Simulation summary

BaLaZnRuO6 in P1 was studied in r²SCAN, where its density equals 6.99 g/cm³, its energy above competing phases equals 20 meV/atom and its cohesive energy equals 5.43 eV/atom.

protactinium germanide (Pa3Ge) in Pm-3m was studied in r²SCAN, where its density equals 14.19 g/cm³, its energy above competing phases equals 21 meV/atom, its cohesive energy equals 6.07 eV/atom and its states at Fermi level equals 1.87 per eV per atom.

indium niobium oxide (InNbO3) in R3m was studied in r²SCAN, where its density equals 6.19 g/cm³, its energy above competing phases equals 179 meV/atom and its cohesive energy equals 5.63 eV/atom.

ordered HgSe0.25S0.75 in Pmn21 was studied in r2SCAN+rVV10, where its density equals 7.68 g/cm³, its energy above competing phases equals 42 meV/atom, its cohesive energy equals 2.07 eV/atom and its states at Fermi level equals 0.00 per eV per atom.